PBEsol ΔSCF on r2SCAN+rVV10 geometries gives a surface Ru atom (bonded to H and 9 Ru; 1.2 Å below the adsorbate-free surface's top heavy atom) beside reacted HI (split into I (on Ru) and H (on Ru)) on Ru(0001) surface with a 1/4 ML p(2×2) oxygen adlayer in hcp hollow sites (coverage 0.99 per nm²) (remark: its lab check passed, but had no case like this; other products may be lower) a Ru 3d5/2 core-level binding energy relative to E_F (calibrated against one experimental peak) of 279.50 eV and a ΔE_B(Ru 3d5/2) relative to the substrate line of -0.49 eV.